DFT results

W2Cu3Pt9Ni2 in Fmm2; r2SCAN (remark: doubtful: it includes the strain energy of another functional's geometry); ΔH_f: -0.13 eV per atom
SrMg5P4 in P-3m1; r2SCAN+D3(BJ)-ATM; ΔH_f: -0.98 eV per atom
CaMg4NbO6 in C2/m; OFR2 (remark: doubtful: it includes the strain energy of another functional's geometry); ΔH_f: -2.42 eV per atom
CaIr2RhAl4 in R-3m; PBEsol; ΔH_f: -0.78 eV per atom
GeAs5 in C2/m; PET-OMat-S (machine-learned potential); ΔH_f: 0.14 eV per atom
La4H3F9 in Cm; PBEsol; ΔH_f: -3.24 eV per atom
Ga3BN2P2 in P3m1; HSE06 (remark: doubtful: it includes the strain energy of another functional's geometry); ΔH_f: -0.28 eV per atom
Co7Cu3 in P-6m2; SCAN+rVV10 (remark: doubtful: it includes the strain energy of another functional's geometry); ΔH_f: 0.06 eV per atom